Computed values

Crystal; Space group; Functional; Volume [Å³ per atom]
V3Ag2; I4/mmm; DFT-PBEsol; 14.5